DFT results

Al₃As₅Ga₃P (Pm), neutral missing As atom (site 5 of 5), supercell size: 24 atoms, reference: pure elements by hybrid DFT (HSE06) (remark: doubtful: it includes the strain energy of another functional's geometry) → defect formation energy 3.8 eV
Sc5Bi4Te (I4/m), neutral O interstitial, 30-atom cell, from the pure elements by DFT-PBEsol → defect formation energy -2.8 eV
Fe₃MnNi₄ (P2/m), neutral missing Mn atom, supercell size: 32 atoms, reference: pure elements by hybrid DFT (HSE06) (remark: doubtful: it includes the strain energy of another functional's geometry) → defect formation energy 0.3 eV
As₃Ga₂In₅P₄ (Cm), neutral missing In atom (site 2 of 5), supercell size: 42 atoms, reference: pure elements by hybrid DFT (HSE06) (remark: doubtful: it includes the strain energy of another functional's geometry) → defect formation energy 4.6 eV
Ga7P4As3 (Cm), neutral As-on-Ga antisite (site 7 of 7), 42-atom cell, from the pure elements by DFT (r2SCAN) → defect formation energy 2.7 eV
In₂Pt₉W (P4/mmm), neutral Pt on the In site, supercell size: 24 atoms, reference: pure elements by DFT-PBEsol → defect formation energy 1.7 eV
ordered In₀.₅Al₀.₅P₀.₇₅As₀.₂₅ (P3m1), neutral missing In atom (site 2 of 2), supercell size: 32 atoms, reference: pure elements by SOGGA (remark: doubtful: it includes the strain energy of another functional's geometry) → defect formation energy 4.0 eV
Ge₃Si₄Sn₅ (P1), neutral missing Ge atom (next to 2 Si and 2 Sn), supercell size: 24 atoms, reference: pure elements by MACE-MPA-0 (machine-learned potential) → defect formation energy 0.6 eV
Cd₂H₂O₃, neutral missing O atom (6-fold site) in a sheet, supercell size: 28 atoms, reference: pure elements by hybrid DFT (HSE06) (remark: doubtful: it includes the strain energy of another functional's geometry) → defect formation energy 3.2 eV
VMo2TaS8 (Pmm2), neutral Mo vacancy (site 1 of 2), 24-atom cell, from the pure elements by PET-OMat-S (machine-learned potential) (remark: doubtful: it includes the strain energy of another functional's geometry) → defect formation energy 5.0 eV
AlCa₂GeP (P2₁/m), neutral missing Ge atom, supercell size: 30 atoms, reference: pure elements by PET-OMat-S (machine-learned potential) → defect formation energy 2.0 eV
NaNiF3 (Cmcm), neutral F vacancy (site 1 of 2), 30-atom cell, from the pure elements by OFR2 (remark: not the ground state; doubtful: it includes the strain energy of another functional's geometry) → defect formation energy 4.7 eV
Sb₅Ti₁₀V (C2), neutral missing Sb atom (next to 8 Ti and 2 V), supercell size: 32 atoms, reference: pure elements by MACE-MPA-0 (machine-learned potential) → defect formation energy 3.6 eV
AsCaMg₂Sb (P3m1), neutral missing Mg atom (7-fold site), supercell size: 45 atoms, reference: pure elements by LAK (remark: doubtful: it includes the strain energy of another functional's geometry) → defect formation energy 2.5 eV
C15b LaMgNi₄, neutral Mg on the Ni site, supercell size: 24 atoms, reference: pure elements by DFT (LDA) (remark: doubtful: it includes the strain energy of another functional's geometry) → defect formation energy 0.5 eV
Cl₃KMn (P1̄), neutral missing Cl atom (site 3 of 3), supercell size: 30 atoms, reference: pure elements by DFT (r2SCAN) (remark: doubtful: the run may have ended in a false, metastable or unconverged electronic or spin state) → defect formation energy 4.3 eV